| Formula | Symmetry | Theory | Result | expt. |
|---|---|---|---|---|
| Bi4Te2Se | P-3m1, #164 | r2SCAN+D4 | density 7.15 g/cm³; energy relative to competing phases 47 meV atom⁻¹; total density of states (TDOS) at E_F 0.01 per eV per atom | - |
| Cr4SnSe8 | F-43m | DFT-r2SCAN | density 5.23 g/cm³; energy relative to competing phases 5 meV atom⁻¹; E_coh 3.61 eV atom⁻¹; total density of states (TDOS) at E_F 0.13 per eV per atom | - |
| SnEuLi | P-6m2, #187 | DFT-r2SCAN | density 5.80 g/cm³; energy relative to competing phases -7 meV atom⁻¹; E_coh 2.99 eV atom⁻¹; total density of states (TDOS) at E_F 0.93 per eV per atom | - |
| ordered Ga0.5Al0.5Sb | P-4m2, #115 | r2SCAN+rVV10 | density 4.90 g/cm³; energy relative to competing phases 3 meV atom⁻¹; E_coh 3.30 eV atom⁻¹ | - |
| NaCu3S3 | R-3 | DFT-r2SCAN | density 4.08 g/cm³; energy relative to competing phases 31 meV atom⁻¹; E_coh 3.60 eV atom⁻¹; total density of states (TDOS) at E_F 0.80 per eV per atom | - |
| thulium orthophosphate | I4_1/amd, #141 | r2SCAN+rVV10 | density 6.43 g/cm³; energy relative to competing phases -209 meV atom⁻¹ | - |
| Co2FeSi | Fm-3m | DFT-r2SCAN | density 7.63 g/cm³; energy relative to competing phases -43 meV atom⁻¹; E_coh 5.11 eV atom⁻¹; total density of states (TDOS) at E_F 0.17 per eV per atom | - |
| InSiTe | R-3m, #166 | r2SCAN+rVV10 | density 5.02 g/cm³; energy relative to competing phases 100 meV atom⁻¹; E_coh 3.52 eV atom⁻¹ | - |
| ZrLu2O5 | Cmcm, #63 | DFT-r2SCAN | density 7.24 g/cm³; energy relative to competing phases 37 meV atom⁻¹; E_coh 7.36 eV atom⁻¹ | - |
| RuY2O6 | P2_1/c, #14 | DFT-r2SCAN | density 5.41 g/cm³; energy relative to competing phases 85 meV atom⁻¹; E_coh 6.06 eV atom⁻¹ | - |
| NbCr2 | P63/mmc | DFT-r2SCAN | density 7.90 g/cm³; energy relative to competing phases 167 meV atom⁻¹; E_coh 4.28 eV atom⁻¹; total density of states (TDOS) at E_F 0.89 per eV per atom | density = 7.6 g/cm³ (C14) |
| Y2EuO4 | Fd-3m, #227 | DFT-r2SCAN | density 5.67 g/cm³; energy relative to competing phases 25 meV atom⁻¹; E_coh 6.72 eV atom⁻¹ | - |